Calculated properties

Crystal	Space group	Theory	Result
cubic antiperovskite Ca₃SbN	-	DFT (r2SCAN)	density-of-states mass of the electrons 0.53 mₑ; electron mass in the lightest direction 0.29 mₑ; electron mass in the heaviest direction 0.29 mₑ; electrons' distance to the next band at their edge 0.00 eV; density-of-states mass of the holes 0.61 mₑ; hole mass in the lightest direction 0.32 mₑ
Ti2ZnN	P63/mmc	isotropic Eliashberg theory in PBEsol	superconducting temperature by isotropic Eliashberg theory 0.4 K